First-principles data

According to mBEEF, Ba3OS2 (P-3m1) has a formation energy of -2.47 eV per atom.